Computed values

Mo4TcSi3 (space group I4/mcm), spin-orbit: if heavy
functional: r²SCAN with the coupling to phonons
Sommerfeld constant from r2SCAN with any spin-orbit coupling correction included: 21.67 mJ/(mol K²)

CoPtSn4 (space group P4/mmm)
functional: Eliashberg theory (on r²SCAN's linear response, with PBEsol's spin-orbit correction)
Sommerfeld constant from r2SCAN with any spin-orbit coupling correction included: 5.42 mJ/(mol K²)
r2SCAN superconducting critical temperature from the anisotropic Eliashberg equations with any spin–orbit coupling (SOC) correction applied: 0.0 K
λ: 0.29
superconducting T_c within the isotropic approximation to Eliashberg theory: 0.0 K
r2SCAN λ⟨ω²⟩ with spin-orbit correction where applied: 69 meV²
logarithmic moment ω_log of the Eliashberg spectral function at the r2SCAN level, after any spin-orbit correction: 12.9 meV

YNb5C6 (space group C2/m), spin-orbit: if heavy
functional: r²SCAN with the coupling to phonons
Sommerfeld constant from r2SCAN with any spin-orbit coupling correction included: 16.12 mJ/(mol K²)

Ti3C2N (space group Immm)
functional: r²SCAN with the coupling to phonons
Sommerfeld constant from r2SCAN with any spin-orbit coupling correction included: 4.84 mJ/(mol K²)

LaRuRh2Si2 (space group Imma), spin-orbit: if heavy
functional: r²SCAN with the coupling to phonons
Sommerfeld constant from r2SCAN with any spin-orbit coupling correction included: 7.28 mJ/(mol K²)

Y2NbC2 (space group P-3m1), spin-orbit: if heavy
functional: r²SCAN with the coupling to phonons
Sommerfeld constant from r2SCAN with any spin-orbit coupling correction included: 9.93 mJ/(mol K²)

Mg6Zr2Zn (space group I4/mmm), spin-orbit: if heavy
functional: r²SCAN with the coupling to phonons
Sommerfeld constant from r2SCAN with any spin-orbit coupling correction included: 19.62 mJ/(mol K²)

TiTc3 (space group Fm-3m), spin-orbit: if heavy
functional: r²SCAN with the coupling to phonons
Sommerfeld constant from r2SCAN with any spin-orbit coupling correction included: 12.27 mJ/(mol K²)

VMo7 (space group P4/mmm)
functional: r²SCAN with the coupling to phonons
Sommerfeld constant from r2SCAN with any spin-orbit coupling correction included: 12.67 mJ/(mol K²)

Li2MgB4 (space group R-3m), spin-orbit: if heavy
functional: r²SCAN with the coupling to phonons
Sommerfeld constant from r2SCAN with any spin-orbit coupling correction included: 5.33 mJ/(mol K²)

In3O2 (space group R-3m), spin-orbit: if heavy
functional: r²SCAN with the coupling to phonons
Sommerfeld constant from r2SCAN with any spin-orbit coupling correction included: 3.42 mJ/(mol K²)

RhCu3Be4 (space group Im-3m), spin-orbit: if heavy
functional: r²SCAN with the coupling to phonons
Sommerfeld constant from r2SCAN with any spin-orbit coupling correction included: 11.64 mJ/(mol K²)